Computed values

According to r2SCAN+rVV10, the etch step (*Si)(*SiH)2SiH + CF2(g) → (*Si)(*SiH)SiH-CF2-*SiH (CF2 inserting into the Si-Si chain bond) on H-terminated Si(110) (one H per surface Si atom) (1.25 nm² surface cell) (remark: its k-points omit Γ, so the gap may be too wide) has a highest occupied level of the slab relative to the vacuum level before reaction of -5.31 eV and a lowest unoccupied orbital energy of the initial slab on the absolute vacuum scale of -3.23 eV.